Computed values

## a-O-Si (33.3 at.% Si, balance O), silicon-site beryllium
hybrid DFT (HSE06) results
remark: this method missed its lab check; a learned potential made the glass; HSE06 spreads holes too much in silica; often inside a band
spread (1σ) across sites of the vertical defect level above Ev for charge 0 to -1: 1.61 eV

## a-O-In-Ga-Zn (14.3 at.% In, 14.3 at.% Ga and 14.3 at.% Zn, balance O), oxygen-site nitrogen
hybrid DFT (HSE06) results
remark: this method missed its lab check; a learned potential made the glass; often inside a band
spread (1σ) across sites of the vertical defect level above Ev for charge 0 to -1: 0.44 eV